First-principles data

Calculations on NbTaK2O6 in R3m ((11-20) in-plane biaxial strain of -3%) with DFT (r2SCAN) yield a strain component in the direction normal to (11-20) of 2.113 %.
With DFT (r2SCAN), we obtain for GaAuMg in P-62m ((11-20) in-plane biaxial strain of +2%) a strain component in the direction normal to (11-20) of -1.437 %.
Calculations on GeSi2C3 in P63mc (-0.8% biaxial strain in the (11-20) plane) with DFT-PBE yield a strain component in the direction normal to (11-20) of 0.282 %.
Calculations on TiSi3O8 in R-3m ((11-20) in-plane biaxial strain of -0.75%) with DFT-PBEsol yield a strain component in the direction normal to (11-20) of 0.811 %.